Calculated properties

| crystal | space group | case | theory | result |
|---|---|---|---|---|
| orthorhombic B2CoMn2 | Cmmm | Ni at the Mn position (Ni(Mn)), Ni doping level: 8.33% | r2SCAN | N(E) within ~0.4 eV of EF 0.440 states/eV per atom; near-EF spin polarization -3.21 %; net spin magnetisation per cell 35.21 μ_B; largest single-site spin moment (m_max) 2.624 μ_B |
| tetragonal Ru2Si2Zr | I4/mmm | - | r2SCAN | elastic tensor component C33 324.1 GPa; elastic tensor component C44 78.48 GPa; VRH Poisson's ratio 0.305; longitudinal acoustic velocity (polycrystalline average) 6.572 km s⁻¹; shear sound speed (polycrystalline) 3.484 km s⁻¹; Debye characteristic temperature from elastic data 464.7 K |